Crystal & Space group & Theory & Spacing between the uppermost valence band and the next one of like spin [eV] \\
\hline
rhodium hexafluoride & Pnma & r2SCAN+rVV10 & 0.00 \\
Ba$_2$La$_2$Cu$_2$Ti$_2$O$_{11}$ & P4/mmm & r²SCAN & 0.00 \\